Calculated properties

Task: estimate the PET-OMat-S (machine-learned potential) result for Ta2Nb2C5 in Cm (+2.4% biaxial strain in the (001) plane, other dimensions held).
Answer: total energy per atom referenced to zero strain 25.71 meV atom⁻¹ and average in-plane stress (tensile positive) 13.39 GPa

Task: estimate the PET-OMat-S+D3(BJ) (machine-learned potential) result for ZnN2O6 in Pa-3 (-2.4% uniaxial strain along [110], other dimensions held).
Answer: total energy per atom referenced to zero strain 1.444 meV atom⁻¹ and stress along the uniaxial loading direction (positive for tension) -1.657 GPa

Q: What does MACE-MPA-0+D3(BJ) (machine-learned potential) give for La3AsS3 in P21/m (+1.6% uniaxial strain along [001])?
A: The total energy per atom referenced to zero strain is 1.521 meV atom⁻¹ and the stress along the uniaxial loading direction (positive for tension) is 1.092 GPa.

Task: estimate the MACE-MPA-0 (machine-learned potential) result for L12 AuCu3 (+1.2% shear strain between [001] and [110]).
Answer: total energy per atom referenced to zero strain 0.417 meV atom⁻¹ and shear stress τ 0.818 GPa

Task: estimate the PET-OMat-S (machine-learned potential) result for HoAl2 in Fd-3m (+3.6% uniaxial strain along [001], other dimensions held) (remark: not the ground state).
Answer: total energy per atom referenced to zero strain 12.48 meV atom⁻¹ and stress along the uniaxial loading direction (positive for tension) 5.279 GPa

Task: estimate the EAM (force field) result for Zr5Al3 in I4/mcm (-2.25% uniaxial strain along [001], other dimensions held).
Answer: total energy per atom referenced to zero strain 5.557 meV atom⁻¹ and stress along the uniaxial loading direction (positive for tension) -3.801 GPa

Task: estimate the SevenNet-l3i5 (machine-learned potential) result for HfTiMo2O10 in P-1 (+2.4% uniaxial strain along [001], other dimensions held).
Answer: total energy per atom referenced to zero strain 6.390 meV atom⁻¹ and stress along the uniaxial loading direction (positive for tension) 5.049 GPa

Task: estimate the PBEsol result for ScTiPd6 in P4/mmm (-1% biaxial strain in the (001) plane).
Answer: total energy per atom referenced to zero strain 2.070 meV atom⁻¹ and average in-plane stress (tensile positive) -2.366 GPa

Task: estimate the PET-OMat-S (machine-learned potential) result for Pt7Ni4 in P-1 (-2% biaxial strain in the (010) plane).
Answer: total energy per atom referenced to zero strain 10.83 meV atom⁻¹ and average in-plane stress (tensile positive) -6.147 GPa

Q: What does PET-MAD-S 1.6 (machine-learned potential) give for Li2ZnTi3O8 in P213 (-0.8% biaxial strain in the (001) plane)?
A: The total energy per atom referenced to zero strain is 0.728 meV atom⁻¹ and the average in-plane stress (tensile positive) is -1.445 GPa.

Q: What does GFN1-xTB (tight binding) give for WTi2S2Se4 in P3m1 (-1% biaxial strain in the (0001) plane) (remark: doubtful: it relaxed to a cell whose proportions differ from the given one's by over 8%)?
A: The total energy per atom referenced to zero strain is 1.513 meV atom⁻¹ and the average in-plane stress (tensile positive) is -1.057 GPa.

Q: What does N12 give for orthorhombic tridymite (SiO2) in C2221 (+1.8% shear strain between [001] and [100])?
A: The total energy per atom referenced to zero strain is 0.026 meV atom⁻¹ and the shear stress τ is 0.354 GPa.

Task: estimate the MACE-MPA-0 (machine-learned potential) result for PuAl3 in R-3m (+3.6% uniaxial strain along [11-20]) (remark: not the ground state).
Answer: total energy per atom referenced to zero strain 7.120 meV atom⁻¹ and stress along the uniaxial loading direction (positive for tension) 3.104 GPa

Q: What does LDA give for SrPdBr6 in R-3 (+1% uniaxial strain along [1-100])?
A: The total energy per atom referenced to zero strain is 0.189 meV atom⁻¹ and the stress along the uniaxial loading direction (positive for tension) is 0.218 GPa.

Task: estimate the r²SCAN result for MgCuZn2Se4 in I-42m (+1% uniaxial strain along [100]).
Answer: total energy per atom referenced to zero strain 0.176 meV atom⁻¹ and stress along the uniaxial loading direction (positive for tension) 0.219 GPa

Q: What does PET-OMAD-S+D3(BJ) (machine-learned potential) give for C5H9NO6S in P-1 (+3% uniaxial strain along [001], other dimensions held)?
A: The total energy per atom referenced to zero strain is 1.115 meV atom⁻¹ and the stress along the uniaxial loading direction (positive for tension) is 1.260 GPa.

Q: What does SevenNet-0 (machine-learned potential) give for V2NbGa2 in P4/mbm (-2.4% uniaxial strain along [110], other dimensions held) (remark: doubtful: it relaxed to a cell whose proportions differ from the given one's by over 8%)?
A: The total energy per atom referenced to zero strain is 5.867 meV atom⁻¹ and the stress along the uniaxial loading direction (positive for tension) is -5.343 GPa.

Task: estimate the SCAN+rVV10 result for NbSn2S2Se4 in P3m1 (+2.4% biaxial strain in the (0001) plane) (remark: doubtful).
Answer: total energy per atom referenced to zero strain 10.52 meV atom⁻¹

Task: estimate the PET-OMat-S (machine-learned potential) result for CaAl2As2 in R-3m (+5.4% shear strain between [1-100] and [11-20]).
Answer: total energy per atom referenced to zero strain 10.13 meV atom⁻¹ and shear stress τ 2.524 GPa

Q: What does LDA give for SrSiO3 in Pm-3m (-1.5% biaxial strain in the (001) plane, other dimensions held)?
A: The total energy per atom referenced to zero strain is 7.781 meV atom⁻¹ and the average in-plane stress (tensile positive) is -8.942 GPa.

Task: estimate the SevenNet-l3i5 (machine-learned potential) result for Ba3Sr3Pb2SbGe3 in C2 (-2% biaxial strain in the (010) plane).
Answer: total energy per atom referenced to zero strain 4.424 meV atom⁻¹ and average in-plane stress (tensile positive) -1.036 GPa

Task: estimate the EAM (force field) result for CuAg5 in Cmmm (+1.5% biaxial strain in the (001) plane).
Answer: total energy per atom referenced to zero strain 1.539 meV atom⁻¹ and average in-plane stress (tensile positive) 0.949 GPa

Q: What does EAM (force field) give for Ni3Cu5 in P4mm (+2% uniaxial strain along [110], other dimensions held)?
A: The total energy per atom referenced to zero strain is 3.296 meV atom⁻¹ and the stress along the uniaxial loading direction (positive for tension) is 4.370 GPa.

Q: What does r²SCAN give for Sr3Ga2Cu2O5Se2 in I4/mmm (+0.5% uniaxial strain along [100])?
A: The total energy per atom referenced to zero strain is 0.119 meV atom⁻¹ and the stress along the uniaxial loading direction (positive for tension) is 0.543 GPa.

Q: What does PBEsol give for Pd2Au8InSn in P-1 (-1.5% biaxial strain in the (001) plane) (remark: doubtful)?
A: The total energy per atom referenced to zero strain is 3.238 meV atom⁻¹.

Task: estimate the MEAM (force field) result for Cr3Fe in Cmcm (-2.4% biaxial strain in the (001) plane).
Answer: total energy per atom referenced to zero strain 17.37 meV atom⁻¹ and average in-plane stress (tensile positive) -10.37 GPa

Q: What does PET-OMAD-S (machine-learned potential) give for Sn4Si7C in Pm (-2% biaxial strain in the (010) plane)?
A: The total energy per atom referenced to zero strain is 7.385 meV atom⁻¹ and the average in-plane stress (tensile positive) is -2.690 GPa.

Task: estimate the PET-OMat-S+D3(BJ) (machine-learned potential) result for PbZnTe2 in R3m (+2% biaxial strain in the (0001) plane).
Answer: total energy per atom referenced to zero strain 4.494 meV atom⁻¹ and average in-plane stress (tensile positive) 0.982 GPa

Q: What does r²SCAN give for L12 Fe3Ge (+1% uniaxial strain along [001]) (remark: doubtful)?
A: The total energy per atom referenced to zero strain is -0.045 meV atom⁻¹ and the stress along the uniaxial loading direction (positive for tension) is 1.094 GPa.

Task: estimate the r²SCAN result for NaCaIrH6 in P4/nmm (+0.8% biaxial strain in the (001) plane).
Answer: total energy per atom referenced to zero strain 0.307 meV atom⁻¹ and average in-plane stress (tensile positive) 0.771 GPa

Task: estimate the PBEsol result for InNbO4 in P2/c (-1% biaxial strain in the (001) plane).
Answer: total energy per atom referenced to zero strain 2.316 meV atom⁻¹ and average in-plane stress (tensile positive) -2.836 GPa

Task: estimate the PBEsol result for InGaAl3Sb5 in R3m (+3% biaxial strain in the (0001) plane, other dimensions held).
Answer: total energy per atom referenced to zero strain 19.81 meV atom⁻¹ and average in-plane stress (tensile positive) 3.239 GPa